## Si(100)-(2×1) with every dimer capped by one OH and one H, the OH groups aligned on one side of the row, Ru atom (in O3Ru; bonded to 3 O, and to Si of the surface) of reacted RuO4 (split into O2Ru (on Si) and 2 × O (on Si)), adsorbate coverage of 0.85 per nm²
r2SCAN ΔSCF on r2SCAN+rVV10 geometries results
remark: not checked against measurements; other products may be lower; less sure for a transition metal in a compound
Ru 3d5/2 initial-state shift vs. Ru bound to 4 O in RuO4(g): -8.61 eV

## clean Ir(111), Ru atom (in C14H17Ru; bonded to 10 C) of the adsorbed product of the step Ru(EtCp)2 → C14H17Ru* + H* (Ru(EtCp)2 dissociates at a C-H bond of an ethyl's CH3), adsorbate coverage of 0.98 per nm²
r2SCAN ΔSCF on r2SCAN+rVV10 geometries results
remark: not checked against measurements; the product may have lower forms; less sure for a transition metal in a compound
initial-state part of the Ru 3d5/2 shift (relative to Ru bonded to 10 C in gaseous Ru(EtCp)2, after adding the adsorbate-free surface's work function): 2.08 eV